Relaxed structures from a DFT study of these cases:
- an O vacancy with added 2 H near the interface of orthorhombic Hf0.5Zr0.5O2(100) on amorphous SiO2
- an O vacancy near the interface of orthorhombic Hf0.5Zr0.5O2(100) on amorphous SiO2

They can include metastable forms and reference structures, such as a clean host or a free molecule. Learned potentials proposed many of the starting structures, and made any amorphous part.

A periodic cell (H2Hf25O173Si37Zr25), relaxed in HSE06:
262
Lattice="11.3069 0 0 0.0483 11.343 0 0 0 25.8547" pbc="T T T"
O 9.694 7.991 0.043
O 11.21 10.255 0.064
O 6.75 1.065 0.169
O 2.888 5.998 0.171
O 4.963 7.641 0.244
O 9.317 1.883 0.267
O 0.352 6.787 0.335
O 7.274 8.843 0.263
O 4.909 4.137 0.409
O 2.464 10.923 0.374
Zr 2.419 1.838 0.954
Zr 9.118 4.127 0.956
Hf 1.1 4.975 0.958
Hf 3.568 9.291 1.057
Zr 11.297 8.597 1.223
Zr 4.654 5.837 1.311
Zr 6.838 10.691 1.278
Hf 10.462 0.607 1.441
Hf 5.92 2.783 1.366
Hf 8.231 7.4 1.42
O 4.245 1.621 1.785
O 10.913 3.711 1.845
O 8.792 10.751 1.754
O 6.594 6.208 1.882
O 1.867 8.465 1.89
O 7.691 3.332 2.433
O 2.019 3.412 2.442
O 5.321 10.096 2.401
O 0.933 1.097 2.462
O 8.892 5.614 2.596
O 9.908 7.935 2.58
O 6.478 1.028 2.746
O 3.207 5.592 2.666
O 4.157 7.924 2.666
O 11.027 10.239 2.7
O 0.71 6.157 2.941
O 5.295 4.054 3.001
O 7.489 8.701 2.966
O 3.017 10.756 3.036
O 9.793 1.637 3.104
Zr 4.594 0.516 3.616
Zr 0.259 2.854 3.619
Zr 2.425 7.333 3.623
Zr 7.061 5.123 3.66
Zr 9.268 9.702 3.735
Hf 7.952 1.819 4.025
Hf 3.432 4.085 4.024
Hf 10.31 6.305 4.026
Hf 5.652 8.6 3.967
Hf 1.26 10.89 3.988
O 3.517 1.999 4.469
O 10.354 4.251 4.527
O 5.841 6.546 4.479
O 1.261 8.804 4.508
O 8.111 11.114 4.534
O 0.517 1.292 5.031
O 5.073 10.354 5.027
O 7.306 3.567 5.06
O 2.761 5.825 5.123
O 9.578 8.103 5.064
O 1.69 3.558 5.235
O 8.482 5.831 5.226
O 6.204 1.302 5.345
O 3.958 8.088 5.269
O 10.724 10.386 5.279
O 4.698 4.276 5.711
O 0.196 6.545 5.718
O 6.977 8.836 5.667
O 2.483 11.104 5.717
O 9.183 2.038 5.753
Zr 2.312 1.808 6.288
Zr 9.114 4.089 6.302
Zr 4.579 6.353 6.286
Zr 0.081 8.639 6.275
Zr 6.859 10.897 6.29
Hf 10.369 0.643 6.615
Hf 8.126 7.438 6.594
Hf 3.653 9.69 6.615
Hf 5.862 2.889 6.666
Hf 1.369 5.145 6.661
O 6.43 6.257 7.115
O 1.926 8.582 7.136
O 4.134 1.769 7.194
O 10.947 4.002 7.177
O 8.68 10.859 7.181
O 0.829 1.15 7.6
O 9.896 7.972 7.643
O 5.406 10.254 7.65
O 7.629 3.451 7.719
O 3.149 5.677 7.689
O 8.776 5.705 7.845
O 11.037 10.234 7.832
O 1.987 3.413 7.943
O 4.272 7.999 7.872
O 6.52 1.179 7.985
O 0.762 6.292 8.338
O 7.524 8.595 8.318
O 9.777 1.78 8.42
O 5.25 3.982 8.418
O 3.071 10.843 8.371
Zr 6.946 5.236 8.913
Zr 2.503 7.447 8.882
Zr 9.226 9.755 8.886
Zr 4.742 0.657 8.963
Zr 0.18 2.899 8.953
Hf 10.214 6.437 9.181
Hf 1.224 10.842 9.153
Hf 5.71 8.725 9.286
Hf 7.936 1.944 9.352
Hf 3.431 4.051 9.352
O 5.716 6.634 9.684
O 1.222 8.79 9.657
O 10.332 4.377 9.835
O 3.537 1.984 9.999
O 8.304 11.298 9.97
O 0.633 1.234 10.116
O 2.74 5.841 10.248
O 9.608 8.176 10.23
O 5.176 10.489 10.239
O 7.314 3.727 10.412
O 8.424 5.99 10.4
O 10.719 10.398 10.366
O 3.9 8.219 10.549
O 6.203 1.477 10.632
O 1.615 3.556 10.636
O 7.03 8.981 10.937
O 4.677 4.327 11.042
O 11.322 6.578 11.009
O 9.168 2.234 11.139
O 2.273 10.87 11.122
Zr 4.468 6.423 11.441
Zr 0.128 8.687 11.446
Zr 2.17 1.576 11.523
Zr 9.051 4.299 11.497
Hf 9.992 0.436 11.67
Zr 6.745 10.987 11.677
Hf 1.227 5.28 11.848
Hf 8.236 7.579 11.832
Hf 5.922 3.072 12.108
O 6.393 6.397 12.152
O 1.816 8.266 12.289
Hf 3.35 9.522 12.306
O 10.862 4.008 12.534
O 0.264 1.507 12.63
O 8.457 11.152 12.59
O 3.001 5.847 12.808
O 9.89 8.211 12.88
O 10.963 10.353 12.944
O 3.46 1.024 12.97
O 8.791 5.831 12.989
O 6.078 1.292 13.131
O 5.16 10.419 13.067
O 7.471 3.836 13.234
O 4.626 7.753 13.183
O 1.88 3.296 13.294
Si 0.265 2.889 13.447
O 7.293 8.311 13.521
O 4.534 3.444 13.556
Si 6.118 7.256 13.569
Si 4.784 0.528 13.77
O 0.807 5.878 13.763
Si 10.328 9.305 14.02
Si 7.84 5.18 14.154
O 2.705 9.887 14.168
Si 2.283 6.166 14.299
Si 3.174 3.539 14.372
O 6.511 6.045 14.614
O 0.299 8.754 14.822
O 10.999 2.708 14.902
O 2.919 4.931 15.14
O 9.197 9.62 15.131
O 2.523 7.475 15.189
Si 1.869 8.965 15.178
O 4.747 0.671 15.395
O 2.881 2.401 15.49
O 8.723 5.009 15.493
O 0.4 0.394 16.039
Si 11.07 1.857 16.282
Si 4.119 1.836 16.357
O 5.106 3.128 16.514
O 9.439 7.386 16.509
Si 9.207 8.986 16.638
Si 9.491 5.784 16.709
O 1.783 9.598 16.686
O 9.572 1.582 16.776
O 11.007 5.244 16.811
Si 0.557 10.547 17.156
O 0.545 2.778 17.337
O 7.523 2.963 17.37
O 7.796 9.22 17.447
O 10.465 9.722 17.373
H 2.089 4.786 17.463
Si 6.079 3.541 17.734
Si 0.718 4.347 17.703
O 3.686 1.404 17.864
Si 8.643 2.017 18.015
O 6.219 5.122 18.061
O 8.815 5.406 18.128
O 0.812 0.002 18.535
O 7.946 0.7 18.654
Si 7.463 5.725 18.943
Si 7.116 8.851 18.898
H 9.419 2.714 19.048
O 5.542 2.775 19.049
O 7.418 7.303 19.165
O 5.505 8.978 19.194
Si 4.257 1.844 19.335
O 0.401 4.472 19.294
O 1.254 6.918 19.719
O 7.827 9.799 20.002
Si 0.289 10.956 19.996
Si 8.448 11.284 20.006
O 4.717 0.53 20.128
O 0.575 9.391 20.109
O 10.034 11.224 20.078
O 3.29 2.638 20.378
O 7.467 5.019 20.389
Si 1.054 5.449 20.379
O 3.103 8.693 20.406
Si 1.56 8.242 20.595
Si 4.708 8.758 20.61
O 2.518 5.019 20.879
O 0.916 0.459 21.174
O 5.021 4.414 21.181
O 7.934 0.809 21.266
Si 3.524 3.898 21.405
O 5.215 7.424 21.37
Si 6.546 4.596 21.647
Si 4.665 0.142 21.705
O 0.132 5.556 21.703
O 5.058 9.921 21.682
O 1.092 7.953 22.123
O 7.146 3.207 22.187
O 3.226 0.392 22.333
Si 7.2 1.623 22.417
Si 1.665 0.645 22.574
O 5.714 1.014 22.565
O 6.512 5.729 22.809
Si 0.458 6.647 22.86
Si 5.488 6.985 22.906
O 3.347 3.658 23.006
O 1.382 2.12 23.173
O 4.113 6.649 23.67
O 10.415 6.81 23.722
O 1.226 10.911 23.692
O 8.066 1.421 23.774
O 6.197 8.177 23.767
O 1.629 6.215 23.869
Si 2.5 2.848 24.134
Si 2.85 6.931 24.676
O 3.307 1.742 24.97
O 2.696 8.461 25.166
Si 7.933 1.908 25.282
Si 10.202 6.455 25.301
Si 5.897 8.661 25.262
Si 1.148 11.092 25.278
O 1.869 3.58 25.495
O 10.689 4.809 25.543
O 5.227 10.088 25.634
O 7.451 3.407 25.655
O 0.598 1.214 25.797
O 8.653 5.904 25.842
